First-principles data

Within PBE, Co3Pd2Ni2 [R3m] (-1.6% biaxial strain in the (0001) plane) is found to have a length of lattice vector a of 2.574 Å, a c-axis length of 44.34 Å, a density of 9.929 g/cm^3, an average nearest-neighbour interatomic distance of 2.512 Å, a shortest Pd–neighbor distance in the first coordination shell of 2.574 Å and a longest Pd bond length in the first coordination shell of 2.673 Å. In experiments on Bi (I, R-3m), the bulk modulus is 31.5 GPa. simple cubic bismuth was studied in r2SCAN, where its bulk modulus K equals 52 GPa. ZnSnO$_2$ [P4/nmm] (at 16 gigapascals) was studied in rev-vdW-DF2 (remark: doubtful: the gap is so narrow that the bands may be inverted), where its hole effective mass (harmonic mean over directions) equals 1.207 m_e. YPbPI2 [P-6m2] was studied in r2SCAN, where its computed band gap E$_g$ equals 0.8 eV.